GGA-PBE run on ytterbium manganese antimonide (YbMn2Sb2) (space group P-3m1, no. 164), -3% equibiaxial strain in (0001), other strain components zero (remark: doubtful: the average over energy may be far from the value at the Fermi level itself, and can even change the other way) finished: density of states within about 0.2 eV of the Fermi energy = 0.826 states/eV per atom
r²SCAN run on silver manganese oxide (Ag14Mn2O9) (space group P3, no. 143) finished: maximum site-projected spin moment = 4.370 μ_B
SevenNet-l3i5 (machine-learned potential) run on Mn-Ni-Sn compound Mn3Ni3Sn2 (space group Amm2, no. 38), biaxially strained by +2.4% in the (001) plane finished: total energy per atom referenced to zero strain = 8.243 meV/atom, mean in-plane stress σ_∥ (positive = tensile) = 3.974 GPa
PET-OMat-S (machine-learned potential) run on double perovskite LiLa2RuO6, biaxially strained by +1.5% in the (100) plane (remark: not the ground state) finished: total energy per atom referenced to zero strain = 3.097 meV/atom, mean in-plane stress σ_∥ (positive = tensile) = 2.592 GPa
r²SCAN run on Ba3SrH6N2Se12 (space group P-6, no. 174), at 8 GPa finished: cell length a = 8.069 Å, c lattice constant = 8.392 Å, D_calc = 5.198 g/cc, mean nearest-neighbour (NN) spacing = 1.866 Å, shortest Ba–X distance (X in the first shell) = 3.147 Å, maximum distance from Ba to its first-shell neighbors = 3.640 Å
GGA-PBEsol run on La-Mg-Tl compound La2MgTl (space group Fm-3m, no. 225) finished: volume per atom = 29.8 Å³ per atom
GGA-PBE run on Li6NBr3 (space group Fm-3m, no. 225), at 16 GPa finished: calculated minimum direct band gap = 2.468 eV
PBE+D3(BJ) run on molybdenum vanadium sulfide (Mo3VS8) (space group P-6m2, no. 187), biaxially strained by -3% in the (0001) plane finished: volume per atom = 16.2 Å³ per atom
LDA run on NbRu2Ti (space group Fm-3m) finished: mean magnitude of the group velocity on the Fermi surface = 3.429 10⁵ m/s
LDA run on MgPbO2 (space group P4mm) finished: calculated minimum direct band gap = 2.325 eV
LDA run on SnZn3O4 (space group C2/m) (remark: without LO-TO splitting) finished: highest optical phonon frequency at Γ = 495 cm-1
GGA-PBEsol run on Na3Fe3NiO8 (space group R-3m), +0.8% biaxial strain in the (0001) plane (remark: doubtful) finished: density of states within about 0.4 eV of the Fermi energy = 0.557 states/eV per atom, spin polarization near E_F = -94.16 %, maximum site-projected spin moment = 1.191 μ_B, total energy per atom referenced to zero strain = 1.243 meV/atom, mean in-plane stress σ_∥ (positive = tensile) = 2.471 GPa
Tersoff (force field) run on Ge3Si5 (space group Pmm2), +2% biaxial strain in the (001) plane finished: minimum optical phonon frequency ω_min at the Γ point (imaginary modes negative) = 116.4 cm-1
PET-MAD-S 1.6 (machine-learned potential) run on strontium cadmium fluoride (SrCdF4) (space group P4/mmm, no. 123) finished: elastic stiffness constant C44 = 12.86 GPa, Poisson's ratio ν_H in the Hill approximation = 0.369, v_L (polycrystal) = 4.862 km/s, polycrystalline transverse sound velocity = 2.213 km/s, Θ_D (elastic) = 304.5 K
GGA-PBEsol run on SnZnSe2, sheet finished: electron band mass = 0.28 m_e
GGA-PBEsol run on lead zirconium platinum sulfide (Pb3ZrPtS7) (space group I4mm, no. 107) finished: volume per atom = 23.4 Å³ per atom